Computed values

| Compound | Case | Method | Remark | Result |
|---|---|---|---|---|
| H_O (one H on an O site) in amorphous In-Al-Zn oxide with In:Al:Zn = 3:1:2 | site-averaged | DD-PBE0 | a learned potential made the glass; not checked against measurements; some of its traps are shallow in r2SCAN, and may ionise in a larger cell; at some sites another trap is over 1 eV lower | transition level below conduction band (+1/-1) -0.24 eV; transition level below conduction band (+1/-1, after any downhill hop at each charge) -0.42 eV |
| the reaction Ti(CH3)(Cp)* → Ti(Cp)* + CH3* on Si/Ti-terminated Ti5Si3(0001) | - | harmonic transition-state theory on r2SCAN+rVV10//rev-vdW-DF2 | the same calculation in rev-vdW-DF2 missed its lab check on barriers; run without spin, with rev-vdW-DF2's change with spin added; the program warned about an electronic state | log10 of the forward rate constant in s⁻¹ (200 °C) 5.4; log10 of the forward rate constant in s⁻¹ (300 °C) 6.9; log10 of the forward rate constant in s⁻¹ (400 °C) 7.9; log10 of the backward rate constant in s⁻¹ (300 °C, per site at unit coverages) -0.2 |
| W diffusion along the coincidence interface of Cu(111) with β-Si3N4(0001) | matched at 9:1 surface cells, rotated by 0°, Si3N4 strained by -0.3% and -0.3% | GGA-PBEsol | the same calculation in r2SCAN missed its lab check; an idealized interface | energy of the substitutional W above the most stable state of W there 0.00 eV; energy of the pair of substitutional W and a vacancy on Cu sites above the most stable state of W there 0.63 eV; energy of the W interstitial or interstitialcy above the most stable state of W there 0.43 eV |
| polar Pca2₁ phase of ZrO2 with 6.25 cat.% Ga and compensating vacancies on 1.56% of O sites | epitaxially strained to the (001) plane of the polar phase at 0% biaxial strain, in its own lowest-energy orientation, single Zr30Ga2O63 SQS | r2SCAN+rVV10 | not checked against measurements | shortest edge of the pseudocubic cell 5.051 Å; middle edge of the pseudocubic cell 5.078 Å; longest edge of the pseudocubic cell 5.261 Å |
| sapphire (alumina) | Si_{Al}–Si_{Al} complex, most favourable atomic arrangement for each defect charge | r²SCAN | the pair may not be bound; not checked against measurements | transition level above valence band (+2/-2) 5.64 eV; pressure coefficient of the transition level's height above the valence band (+2/-2) 40 meV/GPa; pressure coefficient of the transition level's depth below the conduction band (+2/-2) 10 meV/GPa |
| amorphous In-Ga-Zn oxide (In:Ga:Zn = 1:1:2) | O atom (neighbours Ga at 1.89 Å (which has 4 O), Zn at 2.01 Å (4 O), Zn at 2.02 Å (4 O), Zn at 2.20 Å (4 O); 2.74 Å from the defect) at an O vacancy holding two H (charge 0; as two H on metals; the missing O was bonded to 1 In, 1 Ga and 2 Zn; nearest metals In at 2.1 Å, Zn at 2.1 Å, Zn at 2.1 Å, Ga at 2.5 Å and Zn at 3.4 Å) | HSE06 ΔSCF on r2SCAN geometries | not checked against measurements; a learned potential made the glass | core-level O 1s binding-energy shift (relative to its element's mean in the defect-free film) 0.16 eV |
| wurtzite-structure AlN containing 16.7 at.% magnesium and 16.7 at.% hafnium relative to total cations | (0001) film, -1% epitaxial strain, one Al32Mg8Hf8N48 SQS supercell | HSE06 on r2SCAN+rVV10 geometries | this method missed its lab check | calculated band gap (counting any defect levels) 3.45 eV |
| [Ce(C7H5O2)(H2O)7]²⁺ dissolved in water | capped square antiprismatic, doublet, ligand bound by 2 carboxyl O; ligand, in any protonation state: benzoate | B3LYP-D4/C-PCM with no outer waters | - | O-H bond length of the most positive H 0.971 Å; zero-point energy 709.3 kJ/mol; coordination number of Ce 9 |